First-principles data

Compound	Space group	System	Method	Result	lab value
CV2	P-3m1	+2.4% uniaxial deformation along [0001]	rMS-RPBEl	average DOS within approximately ±0.2 eV of the Fermi level 0.400 states/eV per atom; average band velocity magnitude at E_F 2.310 10⁵ m/s	-
Sc3CuSnSe7	P63	-	MACE-MPA-0 (machine-learned potential)	formation energy per atom -1.06 eV per atom	-
Ni2SiO4 (nickel orthosilicate)	Fd-3m	ε_biax = +1% in the (001) plane	r²SCAN	ρ 5.286 g/cm³; average nearest-neighbor distance 1.773 Å; shortest Ni–neighbor distance in the first coordination shell 2.050 Å; maximum first-shell Ni–neighbour separation r_max 2.080 Å; strain component in the direction normal to (001) -0.797 %	unstrained Ni2SiO4 (spinel, Fd-3m): density 5.35 g/cm³
NiFe2TiO6	R3	-	GGA-PBEsol	B_0 217 GPa	-